{"formula": "metal-insulator-metal structure with Pt(111) electrodes and an amorphous ZrO2 dielectric", "case": "model's 5 Pt atoms bonded to nine Pt in the electrode in a stack", "xc": "PBEsol on r2SCAN geometries", "remark": "atoms' shifts narrowly missed their lab check; one small model of the interface", "mean Pt 4f XPS binding-energy shift (initial-state approximation, referenced to the mean line position inside the electrode) [eV]": -0.40, "minimum Pt 4f initial-state CLS with respect to the average line position in the electrode interior [eV]": -0.45, "maximum initial-state ΔEB(Pt 4f) relative to the mean EB inside the electrode [eV]": -0.34}